Computed values

Fe5NiRh2 (space group I4/mmm) by r2SCAN => calculated bandgap 0.00 eV
Ba6RhPd3 (space group P21/c) by r2SCAN => principal EFG component Vzz at the Rh site -1.96 ×10²¹ V/m², Rh quadrupolar asymmetry parameter ηQ 0.66